formula & case & method & remark & result \\
\hline
bare Mo(110) surface & Cl atom (bonded to W, and to 2 Mo of the surface) of intact adsorbed WOCl4, coverage 0.89 per nm² & r2SCAN ΔSCF on r2SCAN+rVV10 geometries & not checked against measurements; partly dissociated, with a bond stretched by over 18%; at best metastable, as a reacted form is lower & BE(Cl 2p3/2) + Φ(adsorbate-free surface) − BE(Cl 2p3/2, Cl bonded to W in WOCl$_4$ gas) -2.29 eV; Cl 2p3/2 BE shift, initial-state part (adsorbate-free surface WF added, reference: Cl bonded to W in gas-phase WOCl$_4$) 0.30 eV; electronic relaxation part of the work-function-corrected chlorine 2p3/2 XPS shift vs. Cl attached to W in WOCl$_4$ vapour (Φ of the adsorbate-free surface added) -2.59 eV \\
gaseous Mo(N(CH3)2)Cp2Cl & - & ωB97X-D3(BJ) & - & electric dipole moment 5.21 D \\